Simulation summary

trimethylsilylated α-cristobalite SiO₂(101) (2.4 OSiMe3/nm², 2.4 OH/nm²), surface O atom (bonded to H and Si; 3.3 Å below the surface's top heavy atom; one of 4 alike); r2SCAN+rVV10 (remark: one of several forms of this termination); oxygen–hydrogen bond length 0.96 Å; oxygen–silicon bond length 1.62 Å